Calculated properties

PBEsol on HSE06 geometries run on SiO2 on Si(001) under 1.5% biaxial tension, interstitial H (charge +1; 0.4 Å into the amorphous SiO2 from the interface; nearest its centre are H at 0.0 Å, Si at 1.5 Å and O at 2.4 Å) in a stack (remark: atoms' shifts narrowly missed their lab check; one small model of the interface; includes a wider rearrangement of the stack) finished: initial-state shift in the 1s binding energy of one oxygen atom caused by the defect centered 3.6 Å away = 0.25 eV
PBEsol on HSE06 geometries run on monoclinic HfO2(001) on amorphous SiO2, O vacancy (charge +2; 0.5 Å into the monoclinic HfO2 from the interface; nearest its centre are O at 2.1 Å, Hf at 2.3 Å and Hf at 2.5 Å) in a stack (remark: atoms' shifts narrowly missed their lab check; one small model of the interface; atoms move off their sites) finished: initial-state shift in the 1s binding energy of one oxygen atom caused by the defect centered 2.1 Å away = 0.94 eV, initial-state shift in the 4f binding energy of one hafnium atom caused by the defect centered 2.3 Å away = 0.72 eV, initial-state shift in the 4f binding energy of one hafnium atom caused by the defect centered 2.5 Å away = 0.26 eV, initial-state O 1s BE shift due to the defect for the atom with the 3rd highest of 3 distinct values 2.7 Å from its center = 0.50 eV, initial-state O 1s core-electron binding energy shift (ΔCEBE) induced by the defect on one atom lying 2.7 Å from its centre, the 2nd of 3 classes at that radius from highest to lowest value = 0.62 eV, defect-induced O 1s BE shift without final-state effects (one atom 2.7 Å from the defect center, maximum signed value of the 3 site types there) = 0.73 eV
PBEsol on r²SCAN geometries run on amorphous HfO2 sandwiched between TiN(001) electrodes with 5.2 additional O atoms/nm², interstitial F (2.5 Å into the amorphous HfO2 from the electrode's outer plane; nearest its centre are F at 0.0 Å, Hf at 2.1 Å and Hf at 2.1 Å) in a stack (remark: atoms' shifts narrowly missed their lab check; one small model of the interface; the stack has a lower, rebuilt form; includes a wider rearrangement of the stack; atoms move off their sites) finished: defect-induced initial-state O 1s binding-energy shift for one atom 2.8 Å from the defect center (lower-valued of 2 site types at that distance) = -0.20 eV, defect-induced ΔE_B(O 1s) (initial state, one atom 2.8 Å from the defect center, higher of 2 distinct values there) = -0.01 eV, initial-state shift in the 1s binding energy of one nitrogen atom caused by the defect centered 2.9 Å away = 0.06 eV, initial-state shift in the 1s binding energy of one oxygen atom caused by the defect centered 3.0 Å away = 0.00 eV, initial-state shift in the 1s binding energy of one nitrogen atom caused by the defect centered 3.1 Å away = 0.10 eV, initial-state shift in the 1s binding energy of one oxygen atom caused by the defect centered 3.1 Å away = -0.16 eV
PBEsol on HSE06 geometries run on non-crystalline Al2O3 layer over a non-crystalline InGaZnO4 underlayer, O vacancy (charge +2; 5.1 Å into the amorphous Al2O3 from the interface; nearest its centre are O at 2.2 Å, Al at 2.2 Å and Al at 2.2 Å) in a stack (remark: atoms' shifts narrowly missed their lab check; one small model of the interface; includes a wider rearrangement of the stack) finished: initial-state shift in the 1s binding energy of one oxygen atom caused by the defect centered 2.2 Å away = 1.14 eV, defect-induced initial-state Al 2p binding-energy shift for one atom 2.2 Å from the defect center (lower-valued of 2 site types at that distance) = 0.50 eV, defect-induced ΔE_B(Al 2p) (initial state, one atom 2.2 Å from the defect center, higher of 2 distinct values there) = 0.93 eV, change in Al 2p binding energy on introducing the defect (initial-state model, 2-atom average at 2.3 Å from the defect centre) = 0.52 eV, initial-state shift in the 1s binding energy of one oxygen atom caused by the defect centered 2.4 Å away = 0.46 eV, initial-state shift in the 1s binding energy of one oxygen atom caused by the defect centered 2.5 Å away = 1.04 eV
PBEsol on HSE06 geometries run on a-SiO2 on a-InGaZnO4 (model 2), O vacancy with added 2 F (charge 0; 2.0 Å into the amorphous InGaZnO4 from the interface; nearest its centre are F at 1.0 Å, F at 1.6 Å and In at 1.9 Å) in a stack (remark: atoms' shifts narrowly missed their lab check; one small model of the interface) finished: initial-state shift in the 1s binding energy of one oxygen atom caused by the defect centered 3.4 Å away = -0.02 eV, initial-state shift in the 1s binding energy of one oxygen atom caused by the defect centered 3.6 Å away = -0.10 eV, initial-state shift in the 1s binding energy of one oxygen atom caused by the defect centered 3.7 Å away = 0.07 eV, initial-state shift in the 3d binding energy of one indium atom caused by the defect centered 3.7 Å away = 0.06 eV, initial-state shift in the 1s binding energy of one oxygen atom caused by the defect centered 4.0 Å away = -0.37 eV, initial-state shift in the 1s binding energy of one oxygen atom caused by the defect centered 4.4 Å away = 0.00 eV